- orthorhombic CrSBr (Pmmn), 2D sheet, 2 layers: rev-vdW-DF2 EA 5.5 eV
- AlAs (Pa-3), (001) surface, 10.4 Å film: PBEsol EA 4.2 eV; vs experiment: AlAs (F-43m): electron affinity 3.5 eV (300 K)
- monoclinic Ge4S2SeTe (Pm), 2D sheet, 1 layer: LDA (remark: doubtful) EA 3.9 eV
- orthorhombic Zn3O2S(100) surface (Imm2), 3.5 Å film: PBE+D3(BJ) EA 3.6 eV
- monoclinic MoSSe (Cm), 2D sheet, 1 layer: LDA EA 4.3 eV
- orthorhombic GeSc2SeTe3(100) surface (Imm2), 11.6 Å film: PBE EA 4.2 eV
- monoclinic Al6As4SbP(010) surface (Cm), 6.1 Å film: PBE EA 5.0 eV
- MgO(001) surface, 8.4 Å film: WC EA 1.6 eV; vs experiment: MgO (rocksalt, Fm-3m): electron affinity 0.85 eV (300 K)
- rhombohedral Sn3SeS5 (R3), 2D sheet, 1 layer: LDA (remark: doubtful) EA 5.5 eV
- MgHg3ZnTe5 (Imm2), (100) surface, 4.5 Å film: PBEsol EA 3.7 eV
- InSb3S3Te3, 2D sheet: revPBE (remark: doubtful) EA 4.7 eV
- monoclinic Hf3S4Se2 (C2/m), 2D sheet, 2 layers: rev-vdW-DF2 EA 5.3 eV
- diaspore (HAlO2) (Pnma), (010) surface plane, 5.7 Å film: WC EA 2.8 eV
- monoclinic In2O3(100) surface (C2/m), 12.9 Å film: PBE EA 5.6 eV; vs experiment: In2O3 (Ia-3): electron affinity 4.5 eV
- trigonal Mg3P2(11-20) surface (P-3m1), 12.4 Å film: optB88-vdW EA 3.7 eV
- Cd2SSe (R3m), (11-20) surface, 6.4 Å film: PBEsol EA 4.1 eV
- YPO4, (100) slab, about 10 Å thick: LDA EA 2.4 eV
- monoclinic HfSnO4(110) surface (C2/m), 11.3 Å film: PBE EA 4.8 eV
- rhombohedral In3Al2P5(11-20) surface (R3m), 6.1 Å film: PBE EA 4.7 eV
- trigonal CaCd2As2(11-20) surface (P-3m1), 4.4 Å film: WC EA 3.4 eV
- tetragonal InTe (I4/mcm), (101) surface, 11.0 Å film: rev-vdW-DF2 EA 4.3 eV
- trigonal InGa2PAs2(11-20) surface (P3m1), 4.0 Å film: PBEsol EA 3.7 eV
- monoclinic GaAlS3(001) surface (C2/m), 13.5 Å film: HSE06@PBE EA 4.6 eV
- trigonal Mg3STe2(11-20) surface (P-3m1), 6.0 Å film: HSE06 EA 4.2 eV
- Te, (0001) slab, about 12 Å thick: PW91 EA 5.0 eV
- ZnInAlS4 (R3m), (11-20) surface, 5.9 Å film: HSE06 (remark: doubtful: the cells may differ in a second way, such as a distortion that only some of them made, so their differences needn't come from the stated change) EA 4.2 eV
- SnGe2SeTe2 (P3m1), (11-20) surface, 6.3 Å film: PBE EA 4.2 eV
- hexagonal SiC (P-6m2), 2D sheet, 1 layer: r2SCAN+rVV10 EA 2.3 eV; vs experiment: SiC (phase not stated): electron affinity 4 eV
- rock-salt ZnO (Fm-3m), (110) surface, 9.1 Å film: PBE EA 5.1 eV; vs experiment: ZnO (P63mc): electron affinity 4.5 eV
- orthorhombic AgCuS(100) surface (Cmcm), 7.8 Å film: revPBE+D3(BJ) EA 3.8 eV
- rhombohedral Ti2N2ClBr (R3m), 2D sheet, 3 layers: LDA (remark: doubtful) EA 5.2 eV
- monoclinic CrPSe4 (C2/m), 2D sheet, 1 layer: HSE06 EA 4.8 eV